PBE gives NiPdTe4 (C2/m, monoclinic) a lattice constant a of 12.56 Å, a b-axis lattice constant of 3.976 Å, a lattice parameter c of 6.947 Å, a ρ of 7.744 g/cm³, a mean NN distance of 2.622 Å and an angle between the a and c axes of the conventional cell of 123.4 deg.

GFN1-xTB (tight binding) gives ordered Si0.5Sn0.125Ge0.375 (Pm-3m, cubic) a V/N of 18.8 Å^3/atom.

SCAN predicts that ZrSeTe (P3m1, trigonal) has a D(E) averaged from about 0.4 eV below to about 0.4 eV above E_F of 0.148 states/eV per atom.

PBEsol predicts that Nb2Cr2CN (P4mm) has an elastic stiffness constant C33 of 535.4 GPa, an elastic stiffness constant C44 of 127.1 GPa, a Poisson's ratio (Hill) of 0.257, a longitudinal sound velocity v_l (polycrystalline) of 8.201 km s⁻¹, a polycrystalline transverse sound velocity of 4.691 km s⁻¹ and an elastic-constant Debye temperature T_D of 695.9 K.

PBE+D3(BJ) gives a freestanding sheet of TaSeTe (R3m, rhombohedral) (1L nanosheet) a mean NN distance of 2.664 Å, a vertical distance between the top and bottom atoms of 3.511 Å and a lattice constant a of 3.542 Å.

Stillinger-Weber (force field) gives ordered Cd0.5Zn0.5Se0.5Te0.5(11-20) (R3m, rhombohedral) (film thickness 8.8 Å) a specific surface energy of 0.75 J/m².

PBEsol predicts that InSn2SbSe5 (Cm, monoclinic) has an average distance from In to its 6 nearest neighbors of 2.823 Å.

PBE predicts that Fe substituting for Ru in a sheet of RuOCl2 (under -1% of biaxial strain in its plane, 11.1% Fe) has a vertical distance between the top and bottom atoms of 3.332 Å, an average distance from the dopant site to its 2 nearest neighbors of 1.788 Å and a per-atom area change ΔA/A_0 of 0.000 %.

r²SCAN gives a neutral Va_Si center (site 2 of 3) in VSi3C4 (P3m1, trigonal) (32-atom supercell) a D(E) averaged from about 0.4 eV below to about 0.4 eV above E_F of 0.239 states/eV per atom, a spin polarisation near the Fermi level of 26.40 %, a total magnetic moment per cell of 2.132 μB and a maximum site-projected spin moment of 0.663 μB.

optB88-vdW predicts that Au3Ag3In2 (P2) has a D(E) averaged from about 0.4 eV below to about 0.4 eV above E_F of 0.297 states/eV per atom.

LDA predicts that a neutral Cu_i center in rhombohedral germanium(II) selenide (R3m, rhombohedral) (Se-rich case, periodic cell with 32 atoms) (remark: doubtful: it includes the strain energy of another functional's geometry) has a defect formation enthalpy ΔH_f of 1.31 eV.

PBE+D3(BJ) gives trigonal tellurium(0001) (P3121, trigonal) (film thickness 17.9 Å) (remark: doubtful) an ionization potential of 5.23 eV. When Te (P3121) is measured, the ionisation energy is 4.9 eV (photoemission threshold).